Task: estimate the HSE06 with spin-orbit coupling result for Ba3Sr2Ti5O15 (space group C2/m) (on the r2SCAN structure).
Answer: calculated bandgap 3.24 eV
In experiments on Ba0.6Sr0.4TiO3 (alloy, Pm-3m), the optical gap is 3.1 eV (ceramic, UV-vis absorption).